Calculated properties

## additional B atom in a-Ti35Al15N50, in one cell, at the most stable site, with nearby atoms N 1.44, Ti 2.06, Al 2.19, Ti 2.19, Ti 2.24, Ti 2.38 Å away
r²SCAN results
remark: a most stable site has a host atom moved to another place, and a lower one may have been missed; a learned potential made the glass
lowest of the three B vibrational frequencies with host atoms fixed: 479 1/cm
ν_2 of B (fixed host, ν_1 ≤ ν_2 ≤ ν_3): 626 1/cm
highest of the three local vibrational mode (LVM) frequencies of B in the frozen host: 969 1/cm